Calculated properties

La<sub>2</sub>S<sub>2</sub>Te (space group Immm) by SCAN+rVV10 => volume 35.7 Å³/atom
InCu<sub>2</sub>Sn<sub>4</sub> (space group R-3m), +1% biaxial strain in the (11-20) plane by r2SCAN => lowest optical phonon at the zone centre (negative if imaginary) 51.46 cm⁻¹
HfNbTa<sub>2</sub>Ge<sub>2</sub> (space group Cmcm) by PBEsol => volume 17.4 Å³/atom
InAlPAs (space group Pmc2<sub>1</sub>), on the lattice of InAlPSb by optB88-vdW (remark: doubtful: the gap is so narrow that the bands may be crossed or inverted) => theoretical smallest direct gap 0.142 eV
BiGaS<sub>3</sub> (space group P2<sub>1</sub>/m) by LDA (remark: doubtful: it relaxed to a cell whose proportions differ from the given one's by over 8%) => volume 24.1 Å³/atom
Sn2BO3Br (space group P321) by r2SCAN => theoretical smallest direct gap 2.998 eV
wurtzite cadmium sulfide (space group P6<sub>3</sub>mc), -1% uniaxial strain along [0001] by AM05 (remark: doubtful) => static dielectric constant 9.5; vs observed: unstrained CdS (P63mc): static permittivity 9.02 (single crystal, 300 K, component for shear acoustic mode)
Ba4Bi2O (space group I4/mmm) by HSE06 => volume 37.4 Å³/atom
Sn2Ge2S2TeSe (space group Pm) by r2SCAN+rVV10 => lattice constant a 4.543 Å, lattice constant b 3.946 Å, lattice constant c 11.36 Å, density 5.325 g/cm³, mean distance to the nearest neighbour 2.604 Å, β of the conventional cell 90.22 °
Hf<sub>4</sub>IrAu (space group P4/mmm), +1% uniaxial strain along [001] by PBEsol => volume 19.1 Å³/atom
FeCo<sub>4</sub>Mn (space group P6/mmm), -2.4% uniaxial strain along [0001] by PBEsol+SOC (remark: doubtful) => theoretical band gap 0.00 eV
Ba<sub>2</sub>TiTaO<sub>6</sub> (space group P4/mmm) by rMS-RPBEl (remark: doubtful: it includes the strain energy of another functional's geometry) => formation energy -2.88 eV/atom
NaSrP (space group F-43m) by PET-MAD-S 1.6 (machine-learned potential) (remark: without LO-TO splitting) => highest zone-center phonon frequency 212 cm-1
La<sub>3</sub>As<sub>2</sub>Sb (space group P-3m1) by optB88-vdW => density of states within about 0.2 eV of the Fermi level 0.149 states/eV per atom
Ga5P2As2Sb (space group Imm2) by LDA => mean electron effective mass 0.05 m_e
Fe5Al4Si (space group P4/mmm) by optB86b-vdW => density of states within about 0.2 eV of the Fermi level 1.031 states/eV per atom, spin polarisation near the Fermi level -52.75 %, largest spin moment on one atom 0.737 μB